At the revTPSS level, monoclinic Pt₄Si₃Ge [Pm] (remark: doubtful: it includes the strain energy of another functional's geometry) shows a ΔEf of -0.64 eV atom⁻¹.
According to SevenNet-0 (machine-learned potential), InBNP [P3m1] has a ΔEf of -0.15 eV atom⁻¹.
According to GGA-PBEsol, monoclinic CuGaSi₂O₆ [C2/c] has a ΔEf of -2.20 eV atom⁻¹.
At the GGA-PBEsol level, rhombohedral LuTbTe₂ [R3̄m] shows a ΔEf of -1.33 eV atom⁻¹.
According to r²SCAN, tetragonal WTaGe₂Si₂ [P4/mmm] (remark: doubtful: it includes the strain energy of another functional's geometry) has a ΔEf of -0.17 eV atom⁻¹.
At the LDA level, orthorhombic AlB₃N₃P [Pmm2] shows a ΔEf of -0.72 eV atom⁻¹.
According to r²SCAN, hexagonal titanium dioxide (TiO₂) [P6₄22] (remark: doubtful: it includes the strain energy of another functional's geometry) has a ΔEf of -3.22 eV atom⁻¹. As measured, TiO2 (rutile, P42/mnm) has a formation enthalpy of -945 kJ/mol (298 K).
According to revPBE, rhombohedral HfSi₃O₈ [R3m] has a ΔEf of -2.69 eV atom⁻¹.